## CdAlSbTe [No. 160], at 300 K
r2SCAN+rVV10 results
median phonon MFP for thermal transport: 54 nm
median velocity of the phonons responsible for heat conduction: 1.9 km s⁻¹
τ_median of heat-conducting phonons: 30 ps

## Rb2NaGaF6 [Fm-3m], at 300 K
r2SCAN meta-GGA results
median phonon MFP for thermal transport: 27 nm
median velocity of the phonons responsible for heat conduction: 2.3 km s⁻¹
τ_median of heat-conducting phonons: 11 ps

## Ba4InNbO8 [No. 65], at 300 K
r2SCAN meta-GGA results
median phonon MFP for thermal transport: 32 nm
median velocity of the phonons responsible for heat conduction: 2.6 km s⁻¹
τ_median of heat-conducting phonons: 9.6 ps

## SrNi2V2O8 [I41cd], at 300 K
r2SCAN+U results
median phonon MFP for thermal transport: 17 nm
median velocity of the phonons responsible for heat conduction: 2.6 km s⁻¹
τ_median of heat-conducting phonons: 6.5 ps

## Ba3Si2P4 [No. 15], at 300 K
r2SCAN+rVV10 results
median phonon MFP for thermal transport: 25 nm
median velocity of the phonons responsible for heat conduction: 2.1 km s⁻¹
τ_median of heat-conducting phonons: 11 ps

## InGa2AlO6 [No. 15], at 600 K
r2SCAN meta-GGA results
median phonon MFP for thermal transport: 50 nm
median velocity of the phonons responsible for heat conduction: 3.6 km s⁻¹
τ_median of heat-conducting phonons: 10 ps

## Dy4B6O15 [C2/c], at 600 K
r2SCAN meta-GGA results
median phonon MFP for thermal transport: 13 nm
median velocity of the phonons responsible for heat conduction: 2.8 km s⁻¹
τ_median of heat-conducting phonons: 4.7 ps

## BaZnAsF [No. 129], at 300 K
r2SCAN meta-GGA results
median phonon MFP for thermal transport: 24 nm
median velocity of the phonons responsible for heat conduction: 2.0 km s⁻¹
τ_median of heat-conducting phonons: 10 ps

## Pd2Sc2O7 [Fd-3m], at 600 K
r2SCAN meta-GGA results
median phonon MFP for thermal transport: 54 nm
median velocity of the phonons responsible for heat conduction: 4.3 km s⁻¹
τ_median of heat-conducting phonons: 8.7 ps

## Li2PO2N [Cmc21], at 600 K
r2SCAN meta-GGA results
median phonon MFP for thermal transport: 19 nm
median velocity of the phonons responsible for heat conduction: 4.3 km s⁻¹
τ_median of heat-conducting phonons: 4.1 ps

## Ca4P2Te [I-42d], at 300 K
r2SCAN+rVV10 results
median phonon MFP for thermal transport: 17 nm
median velocity of the phonons responsible for heat conduction: 2.6 km s⁻¹
τ_median of heat-conducting phonons: 5.2 ps

## Mg7SiN6 [Ibam], at 300 K
r2SCAN meta-GGA results
median phonon MFP for thermal transport: 51 nm
median velocity of the phonons responsible for heat conduction: 5.2 km s⁻¹
τ_median of heat-conducting phonons: 9.1 ps

## Ba4SrS5 [No. 71], at 300 K
r2SCAN+rVV10 results
median phonon MFP for thermal transport: 66 nm
median velocity of the phonons responsible for heat conduction: 2.1 km s⁻¹
τ_median of heat-conducting phonons: 28 ps

## Cu2MgO4 [No. 88], at 600 K
r2SCAN meta-GGA results
median phonon MFP for thermal transport: 10 nm
median velocity of the phonons responsible for heat conduction: 3.5 km s⁻¹
τ_median of heat-conducting phonons: 2.4 ps

## scheelite ZrGeO4, at 300 K
r2SCAN meta-GGA results
median phonon MFP for thermal transport: 34 nm
median velocity of the phonons responsible for heat conduction: 3.7 km s⁻¹
τ_median of heat-conducting phonons: 7.9 ps

## 6H-CdI2 [No. 156], at 300 K
r2SCAN+rVV10 results
median phonon MFP for thermal transport: 12 nm
median velocity of the phonons responsible for heat conduction: 1.4 km s⁻¹
τ_median of heat-conducting phonons: 6.9 ps